Computed values

Cs2SbSnH (P-1), neutral interstitial Sb, 30-atom host supercell / DFT-HSE06 / calculated widest gap near the Fermi level 0.700 eV / calculated gap between filled and empty levels 0.448 eV / net spin moment of the cell 1 μB / largest spin moment on one atom 0.259 μB
Zr5Pb3Sn (P6_3/mcm), Al atom occupying a Sn lattice site, 1-in-4 replacement / OFR2 / density of states within about 0.4 eV of the Fermi level 0.630 states/eV per atom
AuBi2As (R3m) / DFT-r2SCAN / formation energy 0.10 eV per atom
CdHg2STe2 (Imm2), Ga substituting for Hg (next to 4 Te), 1 in 10 / DFT-HSE06 / calculated widest gap near the Fermi level 0.248 eV / calculated gap between filled and empty levels 0.000 eV
dinickel germanide (P6_3/mmc), Pd atom occupying a Ge lattice site, 1-in-12 replacement / SG4 / density of states within about 0.4 eV of the Fermi level 0.640 states/eV per atom
U3Fe2NiAl3 (P-62m) / DFT (LDA) / density of states within about 0.4 eV of the Fermi level 1.756 states/eV per atom / spin polarisation near the Fermi level 33.63 % / largest spin moment on one atom 0.978 μB
LuAu3(100) (Pmmn), slab thickness = 9.8 Å / WC (remark: doubtful) / density of states within about 0.2 eV of the Fermi level 0.366 states/eV per atom
In4Ga3P7 (R3m), Ge atom occupying a P lattice site (site 7 of 7), 1-in-21 replacement / DFT-r2SCAN / lattice constant a 4.034 Å / lattice constant c 69.97 Å / mean distance from the doped site to its 4 nearest neighbours 2.565 Å / change in volume per atom 0.463 %
barium nickelate(11-20) (P6_3mc), slab thickness = 11.2 Å / DFT-PBEsol / ionization potential 4.71 eV
MoAl5 (R32) / DFT (LDA) / density of states within about 0.4 eV of the Fermi level 0.265 states/eV per atom
NbCrPt6 (P4/mmm), Fe substituting for Cr, 1 in 4 / PBEsol+DMFT / largest lasting moment of a d shell in the paramagnet 4.051 μB / largest instantaneous moment of a d shell 4.183 μB
Sc2SiS (Cmcm), As atom occupying a Si lattice site, 1-in-8 replacement / DFT-r2SCAN / substitution energy -0.42 eV
PdSeS (P2_13) / DFT-PBEsol (remark: doubtful: the cell and its end members may not have kept one structure) / energy of mixing from PdSe2 and PdS2 in the Pa-3 structure 20.13 meV/atom
SrAg2GeS4(110) (Pmn2_1), slab thickness = 10.6 Å / DFT-PBEsol / calculated smallest direct gap 1.911 eV
NaAg2Tl3S6 (C2/m) / PET-MAD-S 1.6 (machine-learned potential) / bulk modulus 55 GPa
SrAg2In5, thin (010)-oriented layer, around 12 Å in thickness, indices relative to the ordered structure's axes, outermost In exchanged for Ga / HSE03 / calculated band gap 0.00 eV
Zr3Ti2Pt (Cmmm) / PET-OMat-S (machine-learned potential) / highest zone-centre vibration of the computed cell 232.1 cm⁻¹ / energy of mixing from Ti5Pt and Zr5Pt in the Cmmm structure 6.126 meV/atom
Hf3ZrN3 (R3m) / DFT-HSE06 / density of states within about 0.4 eV of the Fermi level 0.366 states/eV per atom
In4B4P2SbAs5 (I-42m) / DFT-r2SCAN / formation energy 0.06 eV per atom
Hf2TiTe6 (P-3m1), I atom occupying a Te lattice site (site 1 of 3), 1-in-24 replacement / HSE06+D3(BJ) / substitution energy -0.28 eV
scandium aluminate, thin (010)-oriented layer, around 8 Å in thickness, indices relative to the ordered structure's axes, outermost Sc exchanged for Y / HISS+SOC / electron affinity 1.13 eV
Sr8MgIn2 (Immm) / optB88-vdW / density of states within about 0.4 eV of the Fermi level 0.926 states/eV per atom
TiTa2NbC4(100) (I-4m2), slab thickness = 11.0 Å / mBEEF / density of states within about 0.2 eV of the Fermi level 0.407 states/eV per atom
ordered AlAs0.2Sb0.8(100) (Imm2), slab thickness = 8.6 Å / DFT-PBEsol / calculated smallest direct gap 0.784 eV